First-principles data

CaPd₂CuAs (No. 129) was studied in r²SCAN+rVV10, where its total magnetic moment per atom equals 0.0 μB/atom. Within r²SCAN+rVV10, Cs₂PdI₂Br₄ (No. 139) is found to have a lowest zone-center optical phonon frequency of 29 cm^-1 and a highest zone-centre vibrational wavenumber excluding the longitudinal-optical (LO) shift of 254 cm^-1. Within r2SCAN meta-GGA, Cu2ZnGeO4 (Pmn21) is found to have an electronic contribution to the dielectric constant from r2SCAN of 6.07. MgHfZr (No. 164) was studied in r2SCAN meta-GGA, where its enthalpy of formation equals 0.0 eV/atom.